Calculated properties

## Ge1 Ni4 Si3 (No. 11), isolated Se solute atom
DFT-r2SCAN results
remark: it replaces Ge
heat of solution at saturation: 1.51 eV
change of volume: 3.1 Å³ per solute atom

## BiRhO3 (Pnma), (100) surface, ending in 2 O over Bi
DFT-r2SCAN results
surface energy: 1.0 J/m²

## TmP5 (P21/m), (10-1) surface, ending in P over TmP2
DFT-r2SCAN results
remark: 4f levels left out
tensile surface stress averaged over directions: 1.1 N/m

## Se3 Si1 Te4 Y8 (No. 166), (0001) facet, a half-occupied layer of Te termination above 4 Y
r²SCAN+rVV10 results
work function: 4.5 eV

## La2Pd2In (P4/mbm), (201) surface, ending in Pd over La
DFT-r2SCAN results
work function: 3.1 eV

## Ag1 Al2 Cu1 Se4 (No. 121), self-trapped electron polaron
DFT-r2SCAN results
remark: no self-trapped carrier was found
trapping energy: 0.00 eV

## CuInxAl1−xTe2 (x = 0.65) (No. 122), randomly mixed alloy
r²SCAN+rVV10 results
formation energy: -0.4 eV per atom

## Ga1 In1 O4 Zn1 (No. 10), aluminum substitutional on gallium adjacent to a tin substitutional on gallium, ordered arrangement of the alloy atoms
PBE0 results
binding energy (positive if they attract) (Al_Ga(0) + Sn_Ga(+1) → Al_Ga–Sn_Ga(+1)): 0.02 eV